{"formula": "CaNiPd2Ga4", "sg": "R-3m", "xc": "DFT-r2SCAN", "states at the Fermi level [per eV per atom]": 0.33}
{"formula": "Ba2SrZn3", "sg": "P4/mmm", "xc": "DFT-r2SCAN", "states at the Fermi level [per eV per atom]": 0.68}
{"formula": "BaRhPdAl5", "sg": "Imm2", "xc": "DFT-r2SCAN", "states at the Fermi level [per eV per atom]": 0.37}
{"formula": "Sc4NiCu2Ga", "sg": "R-3m", "xc": "DFT-r2SCAN", "states at the Fermi level [per eV per atom]": 0.71}